1. α-cristobalite SiO2(101) slab with 4.9 single Si–OH groups per square nanometer of surface, reaction O-Si(SiCl3)Cl2* + N2H4 → O-Si(SiCl3)Cl(NHNH2)* + HCl (co-reactant's ligand exchange; following O-H* + Si2Cl6 → O-Si(SiCl3)Cl2* + HCl; the grafted Si is bonded to one O of the surface; SiCl3 = trichlorosilyl), 1.63 nm² cell: r²SCAN+rVV10 length of the new Si-N bond in the product 1.71 Å
2. clean InN(000-1)-2×2 with In adatoms, reaction SiH4(g) → SiH3* + H* (dissociative adsorption; SiH3 goes to the N rest atom and H to the In adatom) at an adatom and the nearest rest atom (bare In and bare N), 1.30 nm² cell: r²SCAN+rVV10 length of the new Si-N bond in the product 1.73 Å, length of the new H-In bond in the product 1.71 Å